| Formula | Symmetry | Theory | ΔEf [eV per atom] |
|---|---|---|---|
| Co17Ni12 | I-43m | DFT (r2SCAN) | 0.1 |
| Zr4TiN5 | C2/m | DFT (r2SCAN) | -1.9 |